Calculated properties

At the HSE06 ΔSCF on r2SCAN geometries level, a Ga atom (neighbours O at 1.81, 1.81 and 1.87 Å; H at 1.66 Å; nearest metal Zn at 3.03 Å; 1.66 Å from the defect) at an O vacancy holding one H (charge +1; as H on metal; the missing O was bonded to 2 In and 1 Ga; nearest metals Ga at 2.0 Å, In at 2.1 Å, In at 2.7 Å, Ga at 3.0 Å and Zn at 3.3 Å) in InGaZnO4 (amorphous, low density, 5.53 g/cm³) (remark: not checked against measurements; a learned potential made the glass; without the cell's charged background, about 0.2 eV higher per unit of positive charge) shows a gallium 2p core-level binding energy minus its mean value in the film without defects of 0.15 eV.